Computed values

Zr$_{3}$Ir (Pm$\bar{3}$n) by rSCAN → electronic density of states near the Fermi level (within about 0.4 eV) 1.154 states/eV per atom
Sr$_{3}$Ag$_{2}$Zn$_{2}$P$_{4}$ (P$\bar{3}$m1), Si atom occupying a P lattice site (Si$_{P}$) (4-fold site), 1 out of 16 by HSE06 → electronic density of states near the Fermi level (within about 0.4 eV) 0.079 states/eV per atom
Pd2Te3 (R-3m) by PBEsol → electronic density of states near the Fermi level (within about 0.4 eV) 0.537 states/eV per atom
ZrCuSi (Pnma) by LDA → electronic density of states near the Fermi level (within about 0.4 eV) 0.447 states/eV per atom
Hf3GaN (Cmcm) by rMS-RPBEl → electronic density of states near the Fermi level (within about 0.4 eV) 0.502 states/eV per atom
WGe$_{2}$ (I4/mmm), Sb atom occupying a W lattice site (Sb$_{W}$), 1 out of 9 by PBEsol → electronic density of states near the Fermi level (within about 0.4 eV) 0.308 states/eV per atom
Y$_{4}$Cu$_{2}$ZnGa (R$\bar{3}$m), Pb atom occupying a Ga lattice site (Pb$_{Ga}$), 1 out of 4 by MS1 → electronic density of states near the Fermi level (within about 0.4 eV) 0.716 states/eV per atom
V$_{2}$W$_{3}$N$_{5}$ (P$\bar{6}$m2), neutral vanadium on the W site (site 2 of 2), 40-atom host supercell by r2SCAN+rVV10 → electronic density of states near the Fermi level (within about 0.4 eV) 0.408 states/eV per atom
Y6Ga2Al (P-62m), neutral Y vacancy (11-fold site), 27-atom cell by r2SCAN+SOC → electronic density of states near the Fermi level (within about 0.4 eV) 1.035 states/eV per atom
Ti$_{4}$W$_{4}$C$_{5}$ (R3m) by r2SCAN+D3(BJ) → electronic density of states near the Fermi level (within about 0.4 eV) 0.436 states/eV per atom
Cu$_{2}$SiSe$_{4}$ (I$\bar{4}$2m), S atom occupying a Se lattice site (S$_{Se}$), 1 out of 20 by r2SCAN → electronic density of states near the Fermi level (within about 0.4 eV) 0.687 states/eV per atom
Mn5Si3-type Zr$_{5}$Si$_{3}$ (P6$_{3}$/mcm), Bi atom occupying a Zr lattice site (Bi$_{Zr}$) (8-fold site), 3.33% Bi substitution by AM05 → electronic density of states near the Fermi level (within about 0.4 eV) 0.581 states/eV per atom
BaPtZn$_{3}$ (I4mm), neutral vacancy on the Pt sublattice (V$_{Pt}$), 25-atom host supercell by r2SCAN+SOC → electronic density of states near the Fermi level (within about 0.4 eV) 0.503 states/eV per atom
ScHfIr$_{2}$ (P4/mmm), Ag atom occupying an Ir lattice site (Ag$_{Ir}$), 1 out of 16 by r2SCAN → electronic density of states near the Fermi level (within about 0.4 eV) 0.553 states/eV per atom
HfSnS$_{2}$Te$_{2}$ (Imma), As atom occupying a Te lattice site (As$_{Te}$), 1 out of 8 by PBEsol → electronic density of states near the Fermi level (within about 0.4 eV) 0.319 states/eV per atom
HfSnS3Te (P3m1) by rev-vdW-DF2 (remark: doubtful) → electronic density of states near the Fermi level (within about 0.4 eV) 0.264 states/eV per atom